formula & symmetry & system & method & theoretical VBM–CBM gap [eV] \\
\hline
ZrAuIn & F-43m & (110)-oriented surface, film thickness 20.4 Å & optB88-vdW & 0.00 \\
MgSO4 & I41/amd & (110)-oriented surface, film thickness 9.3 Å & r2SCAN & 6.02 \\